transition-state theory on HSE06-D3(BJ)//r2SCAN+rVV10 gives the reaction [C2F3O2]* + MoO2Cl2 → Cl* + [C2F3O2]MoO2Cl at a full inhibitor layer of CF3COOH (bound by CF3COOH + OH* → C2O2F3* + H2O; 3.4 per nm²) on amorphous SiO<sub>2</sub> with 4.1×10¹⁴ OH/cm² (1.45 nm² cell, gas at 10 Pa) (remark: not checked against measurements; one patch of a glass that a learned potential made; the slab has a lower form; with estimated vibrations) a log10 of the net rate per site in s⁻¹, ignoring competing reactions (250 °C) of -15.1, a log10 of the net rate per site in s⁻¹, ignoring competing reactions (400 °C) of -12.0 and a log10 of the net rate per site in s⁻¹, ignoring competing reactions (550 °C) of -10.0.
transition-state theory on r2SCAN+rVV10 gives the reaction O-H* + Ru(EtCp)2 → O-Ru(EtCp)* + EtCpH (Ru(EtCp)2 = bis(ethylcyclopentadienyl)ruthenium) at a full inhibitor layer of butylphosphonic acid (bound by BuPO3H2 + OH* → PC4H10O3* + H2O; 3.3 per nm²), less one molecule per cell, on amorphous HfO<sub>2</sub> with 6.7×10¹⁴ OH/cm² (1.19 nm² cell, gas at 10 Pa) (remark: not checked against measurements; an unconfirmed saddle; one patch of a glass that a learned potential made; with estimated vibrations) a log10 of the net rate per site in s⁻¹, ignoring competing reactions (150 °C) of -12.7, a log10 of the net rate per site in s⁻¹, ignoring competing reactions (250 °C) of -9.5 and a log10 of the net rate per site in s⁻¹, ignoring competing reactions (350 °C) of -8.3.
transition-state theory on rev-vdW-DF2//r2SCAN+rVV10 gives the reaction Hf(OtBu)4 → Hf(OtBu)3* + OtBu* (Hf(OtBu)4 = tetrakis(tert-butoxo)hafnium) at a full inhibitor layer of butylphosphonic acid (bound by BuPO3H2 → PC4H10O3* + ½ H2; 5.7 per nm²), less one molecule per cell, on clean Ru(0001) (1.57 nm² cell, gas at 10 Pa) (remark: not checked against measurements; a surface atom is drawn up, over an unknown barrier; from a constrained structure, not a true saddle; the final products' energy is unknown; the reference layer relaxed to a lower form; with estimated vibrations) a log10 of the net rate per site in s⁻¹, ignoring competing reactions (150 °C) of -94.0, a log10 of the net rate per site in s⁻¹, ignoring competing reactions (250 °C) of -77.1 and a log10 of the net rate per site in s⁻¹, ignoring competing reactions (350 °C) of -65.5.
transition-state theory on rev-vdW-DF2//r2SCAN+rVV10 gives the reaction N-H* + HfI4 → N-HfI3* + HI on β-Si<sub>3</sub>N<sub>4</sub>(0001) with 6.0 OH/nm² and 6.0 NH/nm² (1.50 nm² cell, gas at 10 Pa) (remark: this method missed its lab check on sticking probabilities; includes a surface proton's move; other bonds change too; the saddle may be that of another motion; the slab has a lower form; with estimated vibrations) a log10 of the net rate per site in s⁻¹, ignoring competing reactions (150 °C) of -11.6, a log10 of the net rate per site in s⁻¹, ignoring competing reactions (250 °C) of -9.5, a log10 of the net rate per site in s⁻¹, ignoring competing reactions (350 °C) of -8.2 and a log10 of the net rate per site in s⁻¹, ignoring competing reactions (450 °C) of -7.2.
transition-state theory on ωB97M-V//r2SCAN+rVV10 gives the reaction W(CO)6 → W(CO)5* + CO at a full inhibitor layer of aniline (bound by aniline + OH* → C6H6N* + H2O; 4.5 per nm²) on amorphous Al<sub>2</sub>O<sub>3</sub> with 7.2×10¹⁴ OH/cm² (1.11 nm² cell, gas at 10 Pa) (remark: not checked against measurements; from a constrained structure, not a true saddle; one patch of a glass that a learned potential made; the final products' energy is unknown; the slab has a lower form; with estimated vibrations) a log10 of the net rate per site in s⁻¹, ignoring competing reactions (150 °C) of -81.8, a log10 of the net rate per site in s⁻¹, ignoring competing reactions (250 °C) of -66.2 and a log10 of the net rate per site in s⁻¹, ignoring competing reactions (350 °C) of -55.7.